Calculated properties

At the B2GP-PLYP-D3(BJ)//ωB97X-D3(BJ) level, the gas-phase dissociative ionization e⁻ + Ti(NMe2)(OH)3 → Ti(NMe2)(OH)2 + OH⁺ + 2 e⁻ (remark: not checked against measurements) shows a 0 K thermochemical limit for the reaction of 17.59 eV. According to ωB97M-V//ωB97X-D3(BJ), the gas-phase dissociation GeH2Me⁻ → GeHMe⁻ + H (remark: not checked against measurements) has a 0 K dissociation energy of 3.01 eV. At the ωB97M-V//ωB97X-D3(BJ) level, gaseous SiH2(OPh) (name: dihydrido(phenoxo)silicon) (remark: not checked against measurements) shows an adiabatic electron affinity E_ea of 1.80 eV. According to B3LYP-D4/C-PCM with no outer waters, [Pb(C5H7O2)(H2O)3]⁺ dissolved in water (roughly square pyramidal, singlet, ligand bound by 2 carbonyl O; ligand, in any protonation state: acetylacetonate) has a highest harmonic frequency of 3831 cm⁻¹.